WMoSSe2Te in P3m1 (-2% biaxial strain in the (0001) plane) was studied in r²SCAN+D3(BJ), where its energy relative to the unstrained structure equals 12.83 meV per atom and its direction-averaged in-plane stress σip (positive for tension) equals -4.970 GPa. Within HSE03+SOC, Au2PdSn4 in #166 is found to have an atomic volume of 22.9 Å³ per atom.